Computed values

| Crystal | Symmetry | Case | Theory | Remark | Result |
|---|---|---|---|---|---|
| gaseous GaMe2(NMe2) | - | name: (dimethylamido)dimethylgallium | ωB97M-V without VV10//ωB97X-D3(BJ) | not checked against measurements | mean static electronic polarizability 13.5 Å³ |
| free pair of neutral chlorine and lead atoms | - | lowest-energy state found, with respect to the isolated atoms | scalar-relativistic LDA | not checked against measurements; lacks spin-orbit coupling, which matters here | interaction energy (1.6 Å apart) 10.67 eV; interaction energy (1.8 Å apart) 1.556 eV; interaction energy (2 Å apart) -2.511 eV; interaction energy (2.2 Å apart) -4.125 eV |
| 2×2 Ga adatom structure of clean GaN(000-1) | - | reaction In(CH3)3(g) → In(CH3)2* + CH3* (dissociative adsorption; In(CH3)2 goes to the N rest atom and CH3 to the Ga adatom) at an adatom and the nearest rest atom (bare Ga and bare N), in-plane supercell area 1.05 nm² | r2SCAN+rVV10 | not checked against measurements | adsorption energy before reaction (negative if bound) -2.52 eV; reaction energy (from the separated reactants to the product) -3.67 eV |
| diplatinum silicide (Pt2Si) | I4/mmm | at stoichiometry | r2SCAN + transition-state theory with r2SCAN vibrations | this method missed its lab check on diffusion in compounds; a lower path may exist | Arrhenius activation energy at 300 °C of the net-transport (not tracer) diffusivity of Si (along c) 3.71 eV; log10 of the net-transport (not tracer) diffusivity of Si in cm²/s at 100 °C (along c) -50.8; log10 of the net-transport (not tracer) diffusivity of Si in cm²/s at 300 °C (along c) -33.3; log10 of the net-transport (not tracer) diffusivity of Si in cm²/s at 400 °C (along c) -28.4; prefactor of the net-transport (not tracer) diffusivity of Si (along c) 0.2 cm²/s; activation volume of the net-transport (not tracer) diffusivity of Si (along c) 0.84 atomic volumes |